First-principles data

| Crystal | Space group | Case | Functional | Result |
|---|---|---|---|---|
| TiPtCu2 | P21/m | - | DFT-r2SCAN | magnetization M 0.0 μB/atom |
| MgMn3Te6(2-1-11) slab | #163 | - | DFT-r2SCAN | specific surface energy 0.3 J/m2 |
| Mo2O5 | #66 | - | r2SCAN+U | calculated direct gap E_g^dir 1.23 eV |
| Cu3Ni4O7 | #1 | - | r2SCAN+U | ΔH_f -1.0 eV/atom |
| HfNb2O7 | #14 | - | r2SCAN+rVV10 | volumetric mass density 6.74 g/cc; E_hull (compound itself excluded from the hull) 19 meV/atom; E_coh 7.21 eV/atom |
| Ag2AlO(BO3) | Pna21 | - | DFT-r2SCAN | ΔH_f -1.8 eV/atom |
| BaW2O7 | #14 | - | DFT-r2SCAN | volume 14 Å^3/atom |
| ScIrSbTe5 | #11 | - | DFT-r2SCAN | volume 29 Å^3/atom |
| Ti4SiN3 | #194 | - | PBEsol+DMFT at 600 K | magnetic-ion PDOS normalized to the total DOS at the poorer DMFT gap edge (0 when the gap is absent or determined by a wide band) 0.00 % |
| Ba8Ta9O27 | P4/mmm | (110) surface | DFT-r2SCAN | specific surface energy 1.1 J/m2 |
| Ti5W3In2 | Cmmm | - | DFT-r2SCAN | volume 17 Å^3/atom |
| LiBa3RuMoO9 | #164 | - | r2SCAN+U+rVV10 | magnetization M 0.0 μB/atom |